At the HSE06+D3(BJ) level, ordered W0.75Mo0.25S1.25Se0.75 in P3m1 shows a theoretical energy band gap of 0.94 eV.

At the HSE06 level, BiSeO in I4/mmm (under 2 GPa pressure) shows a volume change of -2.387 %.

At the PBEsol level, CuAlSeTe in Cc shows a Debye temperature ΘD from the average sound velocity of 266.9 K.

According to r²SCAN, ZrTa2Si2 in P4/mbm has a volume per atom of 16.5 A^3/atom.